DFT results

With r²SCAN, we obtain for Pd20Sr3P6 in Fm-3m a strontium 4d density of states at the Fermi energy per eV per strontium atom of 0.27, a palladium 4d density of states at the Fermi energy per eV per palladium atom of 0.23 and a phosphorus 3p density of states at the Fermi energy per eV per phosphorus atom of 0.35.
Calculations on Pb2K2TeS2 in C2/m with r²SCAN shifted to the HSE06 gap with spin–orbit coupling yield a long-wavelength index of refraction of 2.71, an electronic dielectric constant of 7.33, a refractive index n (λ = 589 nm) of 2.67, a birefringence in the long-wavelength limit of 1.076, a birefringence at 589 nm of 1.199 and an optical absorption edge at 1 μm⁻¹ (direct transitions only) of 1.20 eV.
Calculations on AuRhY2 in P4/mmm with r²SCAN yield an yttrium 4d density of states at the Fermi energy per eV per yttrium atom of 0.53, a rhodium 4d density of states at the Fermi energy per eV per rhodium atom of 0.48 and a gold 5d density of states at the Fermi energy per eV per gold atom of 0.082.
Calculations on TaCu5Au4 in P4/mmm with r²SCAN yield a volume-normalized absorption cross section of a small nanosphere in water (400–700 nm) of 19 μm²/μm³ and a volume-normalized absorption cross section of a small nanosphere in water (700–1350 nm) of 4.3 μm²/μm³.
Calculations on Mo2CoRh5 in Amm2 with r²SCAN yield a Vzz(Co) of -1.72 ×10²¹ V/m², an EFG asymmetry (Co) of 0.30, a magnitude of the Co quadrupole coupling constant of 17.5 MHz and a highest ν_NQR(Co) of 3.71 MHz.
With r²SCAN+rVV10, we obtain for Sc2SbTe in R-3m a CIE 1976 lightness of 66, a CIELAB a* of -2, a CIELAB b* of 0.00 and a CIELAB chroma of 2.
With r²SCAN, we obtain for Yb2Pt(BO3)2 in P-1 an Yb spin moment magnitude (with SOC) of 0.68 μ_B, a Pt spin moment magnitude (with SOC) of 0.17 μ_B and a total spin moment M_spin with spin–orbit coupling (SOC) of 1.73 μB per formula unit.
With r²SCAN, we obtain for Pt5Ni4Mn4 in I4/m a DOS(EF) (with SOC) of 0.80 per eV per atom and a binding energy per atom relative to free atoms (SOC included) of 4.75 eV per atom.